DFT results

According to PBE+D3(BJ), monoclinic ordered W0.25Mo0.75S2 (Cm) (+1.5% axial strain in the [001] direction) has a longest distance from S to its first shell of neighbours of 2.420 Å and a mean transverse strain of -0.321 %.
According to GGA-PBEsol, monoclinic Li3V3S5Se (Cm) (-0.75% isotropic strain within the (001) plane) has a longest distance from S to its first shell of neighbours of 2.660 Å and a strain normal to the (001) plane of 0.626 %.
According to GGA-PBEsol, monoclinic InNbO2S2 (P2_1) (+0.8% isotropic strain within the (001) plane) has a longest distance from S to its first shell of neighbours of 3.205 Å and a strain normal to the (001) plane of -0.407 %.
According to GGA-PBE, monoclinic Pb6S3SeTe2 (P2/m) (+3% isotropic strain within the (001) plane) has a longest distance from S to its first shell of neighbours of 3.162 Å and a strain normal to the (001) plane of -3.126 %.
According to GGA-PBEsol, orthorhombic WSnS4 (Imma) (-3% isotropic strain within the (001) plane) has a longest distance from S to its first shell of neighbours of 2.627 Å and a strain normal to the (001) plane of 2.179 %.
According to GGA-PBEsol, Zn5S3Te2 (C2) (+1% uniaxial strain along [010]) has a longest distance from S to its first shell of neighbours of 2.362 Å and a mean transverse strain of -0.363 %.
At the GGA-PBEsol level, orthorhombic BaCoSO (Cmcm) shows a longest distance from S to its first shell of neighbours of 2.263 Å.
According to PBE+D3(BJ), Pt2SSe3 (P2/m) (-1.5% uniaxial strain along [010]) has a longest distance from S to its first shell of neighbours of 2.418 Å and a mean transverse strain of 0.616 %.
At the rev-vdW-DF2 level, monoclinic HfPtS2Te2 (Pm) (-2% isotropic strain within the (001) plane) shows a longest distance from S to its first shell of neighbours of 2.613 Å and a strain normal to the (001) plane of 2.263 %.
According to r²SCAN, AgHgAsS3 (Cc) (+1.6% biaxial strain in the (010) plane) has a longest distance from S to its first shell of neighbours of 2.966 Å and a strain normal to the (010) plane of -1.201 %.
According to PBE+D3(BJ), monoclinic BiVS4 (P2/m) (+2% isotropic strain within the (100) plane) has a longest distance from S to its first shell of neighbours of 2.412 Å and a strain normal to the (100) plane of -1.538 %.
At the GGA-PBEsol level, monoclinic Sr3Nb2S7 (C2/m) (P = 2 GPa) shows a longest distance from S to its first shell of neighbours of 2.449 Å and a change in volume of -2.403 %.
At the r2SCAN+D3(BJ) level, orthorhombic NbMo3S8 (Pmm2) (-1.2% isotropic strain within the (010) plane) shows a longest distance from S to its first shell of neighbours of 2.440 Å and a strain normal to the (010) plane of 0.413 %.
According to PBE+D3(BJ), orthorhombic ordered W0.75Mo0.25S2 (Imm2) (-3% axial strain in the [100] direction) has a longest distance from S to its first shell of neighbours of 2.415 Å and a mean transverse strain of 0.485 %.
At the GGA-PBE level, TiSnS2Se2 (Cm) (-1.2% uniaxial strain along [100]) shows a longest distance from S to its first shell of neighbours of 2.722 Å and a mean transverse strain of 0.319 %.
At the GGA-PBE level, CuGaSSe (Cc) (+0.75% biaxial strain in the (001) plane) shows a longest distance from S to its first shell of neighbours of 2.351 Å and a strain normal to the (001) plane of -0.860 %.
According to PBE+D3(BJ), monoclinic ordered W0.25Mo0.75S1.25Se0.75 (Pm) (+1% axial strain in the [010] direction) has a longest distance from S to its first shell of neighbours of 2.417 Å and a mean transverse strain of -0.176 %.
According to r2SCAN+D3(BJ), monoclinic ordered MoS1.75Se0.25 (Cm) (+1.5% axial strain in the [010] direction) has a longest distance from S to its first shell of neighbours of 2.413 Å and a mean transverse strain of -0.294 %.
According to r²SCAN, orthorhombic Li5PS4Cl2 (Amm2) has a longest distance from S to its first shell of neighbours of 2.051 Å.
At the r²SCAN level, Zn5S3SeTe (Imm2) (-1.5% biaxial strain in the (001) plane) shows a longest distance from S to its first shell of neighbours of 2.353 Å and a strain normal to the (001) plane of 1.730 %.
At the r2SCAN+D3(BJ) level, bismuthinite (Bi2S3) (Pnma) (+1.2% biaxial strain in the (001) plane) shows a longest distance from S to its first shell of neighbours of 3.047 Å and a strain normal to the (001) plane of -0.773 %.
According to GGA-PBE, Rb2GeS3 (C2/m) (+0.5% biaxial strain in the (100) plane) has a longest distance from S to its first shell of neighbours of 2.322 Å and a strain normal to the (100) plane of -0.231 %.
At the PBE+D3(BJ) level, monoclinic WSTe (Cm) (-1.6% axial strain in the [100] direction) shows a longest distance from S to its first shell of neighbours of 2.441 Å and a mean transverse strain of 0.155 %.
At the r²SCAN level, orthorhombic Sr2SnS4 (Ama2) (-2% axial strain in the [100] direction) shows a longest distance from S to its first shell of neighbours of 2.427 Å and a mean transverse strain of 0.737 %.
At the PBE+D3(BJ) level, monoclinic WSSe (Cm) (+1.5% axial strain in the [010] direction) shows a longest distance from S to its first shell of neighbours of 2.423 Å and a mean transverse strain of -0.307 %.
At the r²SCAN level, monoclinic ordered SnS1.5Te0.5 (C2) (P = 0.5 GPa) shows a longest distance from S to its first shell of neighbours of 2.424 Å and a change in volume of -3.998 %.
At the GGA-PBE level, orthorhombic AgCuAs2S2 (Pmn2_1) (+1% isotropic strain within the (001) plane) shows a longest distance from S to its first shell of neighbours of 2.544 Å and a strain normal to the (001) plane of -1.193 %.
At the rev-vdW-DF2 level, beta-tin monosulfide (Cmcm) (-1.6% axial strain in the [001] direction) shows a longest distance from S to its first shell of neighbours of 2.896 Å and a mean transverse strain of 0.487 %.
At the PBE+D3(BJ) level, Mo4S3Se5 (Pm) (-1% uniaxial strain along [100]) shows a longest distance from S to its first shell of neighbours of 2.404 Å and a mean transverse strain of 0.191 %.
According to GGA-PBE, Ga2TeS (Ima2) (-1.5% biaxial strain in the (001) plane) has a longest distance from S to its first shell of neighbours of 2.331 Å and a strain normal to the (001) plane of 2.789 %.
At the PBE+D3(BJ) level, monoclinic Hf2ZrS6 (C2/m) (-3% isotropic strain within the (001) plane) shows a longest distance from S to its first shell of neighbours of 2.563 Å and a strain normal to the (001) plane of 1.656 %.
At the r2SCAN+D3(BJ) level, monoclinic TiSnS4 (Cm) (-1% isotropic strain within the (100) plane) shows a longest distance from S to its first shell of neighbours of 2.598 Å and a strain normal to the (100) plane of 0.622 %.